With r2SCAN+rVV10, we obtain for the reaction O-H* + HfCp(OMe)3 → O-Hf(C5H5)(OMe)2* + MeOH (HfCp(OMe)3 = (cyclopentadienyl)trimethoxohafnium) on amorphous SiO2 surface with an OH density of 4.1 nm⁻² (A = 1.45 nm² per cell) (remark: one patch of a glass that a learned potential made; the slab has a lower form) a Bader net atomic charge of the reacting H at the saddle point of 0.65 e and a Bader net atomic charge of the reacting Hf at the saddle point of 2.55 e.

Calculations on the reaction N-H* + MoO2Br2 → N-MoO2Br* + HBr at a full inhibitor layer of acetylacetone (enol) (bound by Hacac + NH2* → C5H7O2* + NH3; 3.4 per nm²) on non-crystalline Si3N4 with 4.3 surface NH2 and 4.3 surface NH per square nanometer (A = 1.16 nm² per cell) with r2SCAN+rVV10 (remark: an unconfirmed saddle; one patch of a glass that a learned potential made; the slab has a lower form) yield a Bader net atomic charge of the reacting H at the saddle point of 0.25 e, a Bader net atomic charge of the reacting Mo at the saddle point of 2.43 e and a Bader net atomic charge of the reacting Br at the saddle point of -0.22 e.